[DFT-PBE] Pb2Si (Imm2), (010) facet, t_film = 6.9 Å (remark: doubtful: the cells may differ in a second way, such as a distortion that only some of them made, so their differences needn't come from the stated change): surface energy γ = 0.1 J/m²
[EAM (force field)] NiCu3 (Pmmm): atomic volume = 12 Å^3/atom